First-principles data

- thermal (plasma-free) ALD of Ru on Ru(0001), Ru(Me-amd)2(CO)$_{2}$ + CH$_{3}$CH(CH$_{3}$)OH chemistry, doses: 10 Pa for 2 s then 100 Pa for 10 s, with 5 s purges, Me-amd: N,N'-dimethylacetamidinate: a mean-field microkinetic model on RPBE//rev-vdW-DF2 (worse than guessing on published processes) (remark: this model missed its lab check; the model has no sink for the precursor's carbon, so any that stays limits growth; no growth of Ru; that may be false, as this functional puts deposition too far uphill) net Ru growth per cycle (100 °C) 0.00 atoms/nm², net Ru growth per cycle (200 °C) 0.00 atoms/nm², net Ru growth per cycle (300 °C) 0.00 atoms/nm², net Ru growth per cycle (400 °C) 0.00 atoms/nm²